First-principles data

formula & space group & theory & result \\
\hline
Au2ZnSb & C2/m & r2SCAN meta-GGA & resistivity times mean free path along worst axis 12.3 ×10⁻¹⁶ Ω m² \\
Nb₂Hf & I4/mmm, #139 & r2SCAN meta-GGA & resistivity times mean free path along worst axis 10.1 ×10⁻¹⁶ Ω m² \\
Pd₃Te₂ & Cmcm, #63 & r2SCAN meta-GGA & resistivity times mean free path along worst axis 21.4 ×10⁻¹⁶ Ω m² \\
Ce₅Si₃ & P6₃/mcm, #193 & r2SCAN meta-GGA & resistivity times mean free path along worst axis 69.5 ×10⁻¹⁶ Ω m²; spin polarisation of current 39 % \\
Mg6Pt5 & Cmmm & r2SCAN meta-GGA & resistivity times mean free path along worst axis 27.0 ×10⁻¹⁶ Ω m² \\
Pt₄HfYSi₂ & Amm2, #38 & r2SCAN meta-GGA & resistivity times mean free path along worst axis 56.9 ×10⁻¹⁶ Ω m² \\
In₂₁Pd₁₀La₄ & C2/m, #12 & r2SCAN meta-GGA & resistivity times mean free path along worst axis 62.2 ×10⁻¹⁶ Ω m² \\
ZnRh₄Mg₃ & R-3m, #166 & r2SCAN meta-GGA & resistivity times mean free path along worst axis 9.76 ×10⁻¹⁶ Ω m² \\